Computed values

r2SCAN run on Ti3GeN2 (P63/mmc) finished: 300 K resistivity of 8-nm-wide square nanowires from r2SCAN, corrected for spin-orbit interaction where applicable = 56.4 μΩ-cm, Drude momentum relaxation time of electrons at 300 K in r2SCAN, with any spin-orbit coupling correction included = 8.7 fs, electrical resistivity due to phonon scattering at 77 K in the Ziman approximation, using r2SCAN with any correction for spin-orbit interaction = 3.51 μΩ-cm, r2SCAN plasma frequency = 3.62 eV, temperature coefficient of the phonon-limited resistivity at 300 K (r2SCAN, with any spin-orbit correction) = 0.437 % per K, ρ_max/ρ_min over directions (r2SCAN, SOC-corrected where applicable) = 1.16
r2SCAN run on Sc3GeN2 (P63/mmc) finished: 300 K resistivity of 8-nm-wide square nanowires from r2SCAN, corrected for spin-orbit interaction where applicable = 40.7 μΩ-cm, Drude momentum relaxation time of electrons at 300 K in r2SCAN, with any spin-orbit coupling correction included = 11.1 fs, electrical resistivity due to phonon scattering at 77 K in the Ziman approximation, using r2SCAN with any correction for spin-orbit interaction = 6.84 μΩ-cm, ħω_p (r2SCAN, incl. any SOC correction) = 3.64 eV, temperature coefficient of the phonon-limited resistivity at 300 K = 0.356 % per K, ρ_max/ρ_min over directions (r2SCAN, SOC-corrected where applicable) = 9.51
r2SCAN run on Sc6GeS3 (C2/m), spin-orbit: if heavy finished: 300 K resistivity of 8-nm-wide square nanowires from r2SCAN, corrected for spin-orbit interaction where applicable = 60.0 μΩ-cm
r2SCAN run on Y3GaN (Pm-3m) finished: 300 K resistivity of 8-nm-wide square nanowires from r2SCAN, corrected for spin-orbit interaction where applicable = 54.8 μΩ-cm, Drude momentum relaxation time of electrons at 300 K in r2SCAN, with any spin-orbit coupling correction included = 17.2 fs, electrical resistivity due to phonon scattering at 77 K in the Ziman approximation, using r2SCAN with any correction for spin-orbit interaction = 3.85 μΩ-cm, ħω_p (r2SCAN, incl. any SOC correction) = 3.25 eV, temperature coefficient of the phonon-limited resistivity at 300 K = 0.383 % per K, ρ_max/ρ_min over directions (r2SCAN, SOC-corrected where applicable) = 1.00
r2SCAN run on YCu2Al (Fm-3m) finished: 300 K resistivity of 8-nm-wide square nanowires from r2SCAN, corrected for spin-orbit interaction where applicable = 39.8 μΩ-cm, Drude momentum relaxation time of electrons at 300 K in r2SCAN, with any spin-orbit coupling correction included = 7.1 fs, Ziman resistivity ρe-ph at T = 77 K = 5.78 μΩ-cm, ħω_p (r2SCAN, incl. any SOC correction) = 4.98 eV, temperature coefficient of the phonon-limited resistivity at 300 K (r2SCAN, with any spin-orbit correction) = 0.348 % per K, ρ_max/ρ_min over directions (r2SCAN, SOC-corrected where applicable) = 1.00
r2SCAN run on YSi3 (I4/mmm) finished: 300 K resistivity of 8-nm-wide square nanowires from r2SCAN, corrected for spin-orbit interaction where applicable = 47.0 μΩ-cm, Drude momentum relaxation time of electrons at 300 K in r2SCAN, with any spin-orbit coupling correction included = 7.0 fs, electrical resistivity due to phonon scattering at 77 K in the Ziman approximation, using r2SCAN with any correction for spin-orbit interaction = 5.21 μΩ-cm, ħω_p (r2SCAN, incl. any SOC correction) = 4.21 eV, temperature coefficient of the phonon-limited resistivity at 300 K (r2SCAN, with any spin-orbit correction) = 0.379 % per K, ρ_max/ρ_min over directions (r2SCAN, SOC-corrected where applicable) = 1.47
r2SCAN run on beta-Ga (remark: relaxed again into space group Cmcm) finished: 300 K resistivity of 8-nm-wide square nanowires from r2SCAN, corrected for spin-orbit interaction where applicable = 15.0 μΩ-cm, Drude momentum relaxation time of electrons at 300 K in r2SCAN, with any spin-orbit coupling correction included = 4.4 fs, Ziman resistivity ρe-ph at T = 77 K = 2.09 μΩ-cm, ħω_p (r2SCAN, incl. any SOC correction) = 10.67 eV, temperature coefficient of the phonon-limited resistivity at 300 K (r2SCAN, with any spin-orbit correction) = 0.343 % per K, ρ_max/ρ_min over directions (r2SCAN, SOC-corrected where applicable) = 1.54
r2SCAN run on CuNb (Cmcm) finished: 300 K resistivity of 8-nm-wide square nanowires from r2SCAN, corrected for spin-orbit interaction where applicable = 21.9 μΩ-cm, Drude momentum relaxation time of electrons at 300 K in r2SCAN, with any spin-orbit coupling correction included = 5.7 fs, electrical resistivity due to phonon scattering at 77 K in the Ziman approximation, using r2SCAN with any correction for spin-orbit interaction = 4.50 μΩ-cm, ħω_p (r2SCAN, incl. any SOC correction) = 5.56 eV, temperature coefficient of the phonon-limited resistivity at 300 K (r2SCAN, with any spin-orbit correction) = 0.359 % per K, ρ_max/ρ_min over crystal directions = 3.41
r2SCAN run on Al2CoY (Cmcm) finished: 300 K resistivity of 8-nm-wide square nanowires from r2SCAN, corrected for spin-orbit interaction where applicable = 34.2 μΩ-cm, Drude momentum relaxation time of electrons at 300 K in r2SCAN, with any spin-orbit coupling correction included = 10.0 fs, electrical resistivity due to phonon scattering at 77 K in the Ziman approximation, using r2SCAN with any correction for spin-orbit interaction = 4.88 μΩ-cm, ħω_p (r2SCAN, incl. any SOC correction) = 3.69 eV, temperature coefficient of the phonon-limited resistivity at 300 K (r2SCAN, with any spin-orbit correction) = 0.375 % per K, ρ_max/ρ_min over directions (r2SCAN, SOC-corrected where applicable) = 2.51
r2SCAN run on CuPd8Ge2 (Immm) finished: 300 K resistivity of 8-nm-wide square nanowires from r2SCAN, corrected for spin-orbit interaction where applicable = 26.0 μΩ-cm, Drude momentum relaxation time of electrons at 300 K in r2SCAN, with any spin-orbit coupling correction included = 19.9 fs, electrical resistivity due to phonon scattering at 77 K in the Ziman approximation, using r2SCAN with any correction for spin-orbit interaction = 2.45 μΩ-cm, ħω_p (r2SCAN, incl. any SOC correction) = 4.33 eV, temperature coefficient of the phonon-limited resistivity at 300 K (r2SCAN, with any spin-orbit correction) = 0.351 % per K, ρ_max/ρ_min over directions (r2SCAN, SOC-corrected where applicable) = 1.39
r2SCAN run on Sc6AsS5 (C2/m) finished: 300 K resistivity of 8-nm-wide square nanowires from r2SCAN, corrected for spin-orbit interaction where applicable = 44.5 μΩ-cm, Drude momentum relaxation time of electrons at 300 K in r2SCAN, with any spin-orbit coupling correction included = 5.7 fs, electrical resistivity due to phonon scattering at 77 K in the Ziman approximation, using r2SCAN with any correction for spin-orbit interaction = 4.30 μΩ-cm, ħω_p (r2SCAN, incl. any SOC correction) = 5.30 eV, temperature coefficient of the phonon-limited resistivity at 300 K = 0.369 % per K, ρ_max/ρ_min over directions (r2SCAN, SOC-corrected where applicable) = 1.06